First-principles data

crystal & case & method & remark & result \\
\hline
B2* → 2 B* on Al/Ir-terminated IrAl(110) & - & optB88-vdW//rev-vdW-DF2 & the same calculation in rev-vdW-DF2 missed its lab check & forward activation barrier from the adsorbed reactant 1.15 eV \\
amorphous SiO2 with 4.1 OH per nm² & reaction [C5H13O2Si]* + Mo(cht)(CO)3 → [C5H13O2Si]Mo(cht)(CO)2* + CO (Mo(cht)(CO)3 = tricarbonyl(cycloheptatriene)molybdenum) at a full inhibitor layer of trimethoxy(propyl)silane (bound by Si(nPr)(OMe)3 + H* → SiC5H13O2* + CH4O; 2.8 per nm²), less one molecule per cell,, 1.45 nm² cell & ωB97M-V//r2SCAN+rVV10 & not checked against measurements; from a constrained structure, not a true saddle; one patch of a glass that a learned potential made; the constraint may raise the top; the slab has a lower form & E$_{TS}$ − E(separated reactants) 0.96 eV; barrier height measured from the adsorbed state 1.99 eV \\
hydrogen interstitial (H_i) in amorphous In-Zn oxide with In:Zn = 1:5 & 150-atom supercell, sample 3, E$_{F}$ at the CBM, referenced to ½H$_{2}$ & HSE06 (relaxed in HSE06) & a learned potential made the glass; the activation energy is too high, to judge by measurements & ΔE$_{f}$(min) + ΔE$_{m}$(long-range) for charge state +1 0.15 eV \\
gaseous trifluoroiodomethane (CF3I) & I atom (bonded to C), free gas-phase molecule & PBEsol ΔSCF on r2SCAN+rVV10 geometries & - & I 3d5/2 core ionization energy (vacuum-level reference, calibrated using one measured peak) 627.59 eV; I 3d5/2 core-electron binding energy shift (ΔCEBE) relative to I bound to H in an isolated HI molecule 0.03 eV \\